Calculated properties

formula  symmetry  system  theory  remark  theoretical electronic band gap [eV]  observed
Nb2W3Mo4  P-3m1  -  HSE06  -  0.00  -
RhCo$_{3}$Ni$_{2}$Cu$_{6}$  I4/mmm, tetragonal  -  HISS  -  0.00  -
Sb$_{3}$Se$_{4}$  R$\bar{3}$m, rhombohedral  -3.6% uniaxial strain along [11-20], other dimensions held  HSE06+D3(BJ)  -  0.00  -
Ag3CeSb2  P-3m1  -  WC  -  0.00  -
C6H12  P21/c  -  MS0  -  7.48  -
BaSrTi$_{2}$O$_{6}$  P4/mmm, tetragonal  +1.6% biaxial strain in the (001) plane  HSE06  -  3.15  Ba0.5Sr0.5TiO3 (alloy, Pm-3m): optical gap = 3.05 eV (film, spin-coated at 5500 rpm on Si(100), annealed 850 C, reflectance Tauc plot)
TiMo$_{7}$  Cmmm, orthorhombic  -1% biaxial strain in the (100) plane  r²SCAN  -  0.00  -
L12 Cu3Ag  Pm-3m  -  optB86b-vdW  -  0.00  -
SrPtSn3  I4mm  -  PBEsol  -  0.00  -
Rh$_{5}$Sn$_{3}$  Cmmm, orthorhombic  -2.4% biaxial strain in the (001) plane  HLE17  -  0.00  -
BaCoC$_{2}$O$_{6}$  R$\bar{3}$m, rhombohedral  spins alternating (10-10) planes  HSE06  doubtful: the cells may be in different spin or electronic states, so their differences needn't come from the stated change  4.61  -
Hg$_{3}$Be$_{2}$Se$_{4}$Te  Imm2, orthorhombic  on the lattice of Cd3Be2Se4Te  PBEsol  -  0.00  -
PbTa$_{5}$C$_{3}$Ge$_{3}$  P3m1, trigonal  -  optB88-vdW  -  0.00  -
Lu$_{3}$Al$_{7}$  Cmmm, orthorhombic  -  PBEsol  -  0.00  -
InGa$_{3}$Al$_{2}$As$_{2}$Sb$_{4}$  P1, triclinic  -  PBEsol  -  0.26  -
CuNCO  P21/m  -  LDA  -  2.75  -
Cu$_{2}$PbAs$_{2}$  I$\bar{4}$2d, tetragonal  -  HSE06  -  0.00  -
ZnH12TeO9  R3  at 3 GPa  TPSS  -  4.62  -
Na2CuAsO4  P1  -  HSE06  doubtful  2.13  -
BeGa2Te4  I-4  +1% biaxial strain in the (001) plane  RS-DDH  -  1.55  -
HfSi$_{5}$N$_{8}$  I$\bar{4}$, tetragonal  +2% biaxial strain in the (001) plane  B3PW91  -  5.10  -
B$_{6}$As$_{5}$Sb  Pm, monoclinic  -3% biaxial strain in the (100) plane, other dimensions held  r²SCAN  -  0.77  -
SnBrI  Pnma, orthorhombic  +1% biaxial strain in the (001) plane  GW (G₀W₀@HSE06)  -  3.60  -
AgGaSO  Pc  P1 order with 50% unlike pairs  evGW@r²SCAN  -  1.88  -
C$_{13}$H$_{9}$NSe  P2$_{1}$2$_{1}$2$_{1}$, orthorhombic  -  HSE06+D3(BJ)  -  3.27  -
L12 Pt$_{3}$Sn  -  +2% uniaxial strain along [111], other dimensions held  revTPSS  -  0.00  -
Sb$_{2}$Se$_{2}$Te  R$\bar{3}$m, rhombohedral  -2% uniaxial strain along [11-20]  TASK  -  0.86  -
Ga$_{5}$P$_{2}$AsSb$_{2}$  I$\bar{4}$m2, tetragonal  on the lattice of In5P2AsSb2  HSE06  -  0.00  -
LiBa$_{4}$Bi$_{3}$O$_{12}$  Im$\bar{3}$m, cubic  +2% uniaxial strain along [111]  mBJ  -  1.87  -
monoclinic Li3RbS2  #12  (100) in-plane biaxial strain of +2.25%  HSE06  -  4.07  -
Li$_{2}$PbSi  F$\bar{4}$3m, cubic  -  HSE06  -  0.00  -
MgHg5Se6  R32  -  LDA  -  0.00  -